* Cs2K3LiF6 in C2: r²SCAN mean distance from the K site to its 5 nearest neighbours 2.545 Å
* KNaCdO2 in C2/m: HSE06 mean distance from the K site to its 5 nearest neighbours 2.873 Å